tetragonal YZrGa (I4/mmm) | DFT (PBEsol) | incompressibility 81 GPa
monoclinic Ba4Sr2Gd2Co4O15 (Cc) | r2SCAN+U | incompressibility 100 GPa
tetragonal Hf3Ir5B2 (P4/mbm) | r2SCAN+rVV10 | incompressibility 278 GPa
AgAlGeTe4 (I-4) | DFT (r2SCAN) | incompressibility 30 GPa
Ag2HgSnSe3S (Cm) | r2SCAN+rVV10 | incompressibility 41 GPa
monoclinic NaBi5Ta4O18 (Cm) | r2SCAN+rVV10 | incompressibility 82 GPa
SrVO3 (P4/mbm) | r2SCAN+U | incompressibility 178 GPa
tetragonal Ag4SbSe5 (I4/m) | DFT (r2SCAN) | incompressibility 69 GPa